DFT results

r2SCAN predicts that B5H2K3O13P (P2/c, #13) (remark: the magnetic order is undecided) has a net magnetization of 0.04 μ_B/atom.
r2SCAN predicts that NiY2Zn (P21/m, #11) has a net magnetization of 0.00 μ_B/atom.
r2SCAN+rVV10 predicts that I6K2Zr (R-3, #148) has a net magnetization of 0.00 μ_B/atom.
r2SCAN gives PbSSc3 (Cmcm, #63) a net magnetization of 0.00 μ_B/atom.
r2SCAN gives Br6Cu2Tl3 (I4/mmm, #139) a net magnetization of 0.03 μ_B/atom.
r2SCAN gives La16O16ReS8Se3 (Cm, #8) a net magnetization of 0.00 μ_B/atom.
r2SCAN predicts that CaCu2O4 (I41/a) has a net magnetization of 0.00 μ_B/atom.
r2SCAN gives AgCd2 (Fm-3m) a net magnetization of 0.00 μ_B/atom.
r2SCAN gives AsPdSr (P63/mmc, #194) a net magnetization of 0.00 μ_B/atom.
HSE06 predicts that Mg2GeSiN4 (Pmn21) has a net magnetization of 0.00 μ_B/atom.
r2SCAN+U predicts that O32OsSr16V7 (Pmmm, #47) (remark: the magnetic order is undecided) has a net magnetization of 0.02 μ_B/atom.
r2SCAN predicts that ordered Sn0.5Ge0.25Si0.25 (I-42d, #122) has a net magnetization of 0.00 μ_B/atom.
r2SCAN predicts that Mg4PtCu (I422) has a net magnetization of 0.00 μ_B/atom.
r2SCAN gives Al4Gd3O12Sm (Pm, #6) (remark: 4f moments left out; the magnetic order is undecided) a net magnetization of 0.35 μ_B/atom.
r2SCAN predicts that Cu4Dy4K2S9 (C2/m, #12) (remark: 4f moments left out) has a net magnetization of 0.00 μ_B/atom.
r2SCAN+rVV10 gives Cu2RhZn5 (I4/mmm, #139) a net magnetization of 0.00 μ_B/atom.
r2SCAN+D4 predicts that Se6Ta2Zr (C2/m, #12) has a net magnetization of 0.00 μ_B/atom.
r2SCAN predicts that Mg6Ni (Cmcm, #63) has a net magnetization of 0.00 μ_B/atom.
vdW-DF3-opt2 gives Se2Sn3Te (P-3m1, #164) a net magnetization of 0.00 μ_B/atom.
r2SCAN predicts that Ca3Ag2Sn (P-3m1) has a net magnetization of 0.00 μ_B/atom.
r2SCAN predicts that Be4Pd5Zn (P4/mmm, #123) has a net magnetization of 0.00 μ_B/atom.
r2SCAN+rVV10 predicts that Na2AgAlP2 (Ibam) has a net magnetization of 0.00 μ_B/atom.
r2SCANh gives Mg2SSe2Zn (P21, #4) a net magnetization of 0.00 μ_B/atom.
HSE06+D3 gives AgAlHg2Te4 (Pmn21, #31) a net magnetization of 0.00 μ_B/atom.